Simulation summary

With PBEsol on HSE06 geometries, we obtain for a pair made of hafnium substituting for aluminum and hafnium substituting for aluminum (Hf_{Al}–Hf_{Al}) in wurtzite AlN [P6_3mc, no. 186] (charge 0, spin 1, about Cs symmetry, nucleus: Al with 4 N at 1.84 to 1.90 Å, 3.19 Å from the atom with the most spin, mean of 2 alike) (remark: the ground state is unsure; the isotropic part lacks core polarization) a ²⁷Al isotropic hyperfine coupling constant of 24.2 MHz and a ²⁷Al anisotropic hyperfine constant b (A∥ = a + 2b) of 1.25 MHz.